Simulation summary

When Ga2AsBi (I-42d, tetragonal) is calculated with r2SCAN, the ΔEf is -0.2 eV atom⁻¹.
When Hf5TaSiC3 (P3m1) is calculated with r2SCAN, the ΔEf is -0.6 eV atom⁻¹.
We ran r2SCAN on NaZnSeH (R-3m, rhombohedral) and found that its ΔEf is -0.7 eV atom⁻¹.
When Bi2Sb2Se3 (R-3m, rhombohedral) is calculated with rev-vdW-DF2, the ΔEf is -0.3 eV atom⁻¹.